Simulation summary

When the La-Ta pair (La_Hf–Ta_Hf) in monoclinic hafnia (charge -1, spin 1/2, about C1 symmetry, nucleus: Hf with 7 O at 2.05 to 2.23 Å, 3.39 Å from the atom with the most spin) is calculated with PBEsol on HSE06 geometries (remark: hardly checked against measurements for such a metal; the isotropic part lacks core polarization), the isotropic component of the ¹⁷⁷Hf hyperfine tensor is 25.6 MHz and the dipolar ¹⁷⁷Hf hyperfine coupling constant T (A∥ = a_iso + 2T) is -0.47 MHz.